{"compound": "isolated system of one neutral neon atom and one neutral indium atom", "system": "ΔE = E_pair − ΣE_atom, lowest electronic state identified", "method": "scalar-relativistic MP2", "remark": "not checked against measurements", "potential energy of interaction with the atoms 3 Å apart [eV]": 0.029}